DFT results

- Sr2AgGe2 (C2/m), neutral C interstitial, 30-atom cell: DFT (r2SCAN) density of states within about 0.4 eV of the Fermi level 0.319 states/eV per atom
- RuH (Fm-3m), Fe substituting for Ru, 1 in 16: DFT (PBEsol) density of states within about 0.4 eV of the Fermi level 0.594 states/eV per atom, spin polarisation near the Fermi level 1.73 %, net spin moment of the cell 2.103 μB, largest spin moment on one atom 1.856 μB
- Sr2N2I (P-1): rev-vdW-DF2 density of states within about 0.4 eV of the Fermi level 0.412 states/eV per atom
- V2W (Fd-3m), chromium at the vanadium position (Cr_V), 1-in-16 replacement: DFT (PBEsol) density of states within about 0.4 eV of the Fermi level 0.764 states/eV per atom
- PdNb2S6 (C2/m), N substituting for S (site 1 of 3), 1 in 18: HSEsol density of states within about 0.4 eV of the Fermi level 0.143 states/eV per atom
- SrSi6 (Cmcm), Al substituting for Si (site 2 of 3), 1 in 36: WC density of states within about 0.4 eV of the Fermi level 0.292 states/eV per atom
- Ba5Ga2Sb (Fmmm), strontium at the barium position (Sr_Ba) (4-fold site), 1-in-20 replacement: SOGGA density of states within about 0.4 eV of the Fermi level 0.962 states/eV per atom
- Ca2Pt4CuGe3 (P-4m2), neutral Cu-on-Ge antisite (4-fold site), 30-atom cell: DFT (PBEsol) density of states within about 0.4 eV of the Fermi level 0.457 states/eV per atom
- Pt5Pd2Zn (I4/mmm), Au substituting for Pt (next to 8 Pt and 4 Zn), 1 in 25: DFT (PBEsol) density of states within about 0.4 eV of the Fermi level 0.988 states/eV per atom
- SrMg6In6 (C2/m), neutral Mg vacancy (site 2 of 3), 26-atom cell: DFT (r2SCAN) density of states within about 0.4 eV of the Fermi level 0.401 states/eV per atom
- Nb2BGe (P6_3/mmc), neutral niobium vacancy defect (Vac_Nb), cell size N_atoms = 32: DFT (r2SCAN) density of states within about 0.4 eV of the Fermi level 0.434 states/eV per atom
- Mg9In2Al (P4/mmm), Cd substituting for Mg (site 1 of 4), 1 in 36: SOGGA density of states within about 0.4 eV of the Fermi level 0.394 states/eV per atom
- Hf3RhCu2Al3 (P31m): DFT (r2SCAN) density of states within about 0.4 eV of the Fermi level 0.569 states/eV per atom
- Ta8PdIr23 (P4/mmm): r2SCAN+SOC density of states within about 0.4 eV of the Fermi level 0.368 states/eV per atom
- NbVW2 (F-43m): LAK density of states within about 0.4 eV of the Fermi level 0.867 states/eV per atom
- Sr2Ag3AlSn4 (P-4m2), neutral Sn vacancy (site 3 of 3), 30-atom cell: HSEsol density of states within about 0.4 eV of the Fermi level 0.225 states/eV per atom
- NbW3S6Se2 (P-6m2): r2SCAN+rVV10 density of states within about 0.4 eV of the Fermi level 0.213 states/eV per atom
- SrRuIrO6 (P312): DFT (PBEsol) density of states within about 0.4 eV of the Fermi level 0.581 states/eV per atom, spin polarisation near the Fermi level 13.02 %, largest spin moment on one atom 0.668 μB
- Hf5C3Sn2 (P-1), neutral Sn-on-Hf antisite (site 2 of 3), 30-atom cell: OFR2 density of states within about 0.4 eV of the Fermi level 0.309 states/eV per atom
- C15 TiCr2, manganese at the titanium position (Mn_Ti), 1-in-8 replacement: hybrid DFT (HSE06) density of states within about 0.4 eV of the Fermi level 0.468 states/eV per atom, spin polarisation near the Fermi level 19.71 %, net spin moment of the cell 3.184 μB, largest spin moment on one atom 4.005 μB
- Mg4La3Sc (P4/mmm), neutral La vacancy (next to 6 La and 8 Mg), 32-atom cell: DFT (PBEsol) density of states within about 0.4 eV of the Fermi level 1.118 states/eV per atom
- ordered YTe0.5Se0.5 (P6_3/mmc), neutral native yttrium interstitial (Y_i), cell size N_atoms = 32: DFT (r2SCAN) density of states within about 0.4 eV of the Fermi level 0.502 states/eV per atom
- TaMoN (P4/nmm), chromium at the molybdenum position (Cr_Mo), 1-in-8 replacement: hybrid DFT (HSE06) density of states within about 0.4 eV of the Fermi level 0.229 states/eV per atom
- ordered In0.5Ga0.5Sb (C222), neutral gallium vacancy defect (Vac_Ga) (site 1 of 2), cell size N_atoms = 36: DFT (r2SCAN) density of states within about 0.4 eV of the Fermi level 0.401 states/eV per atom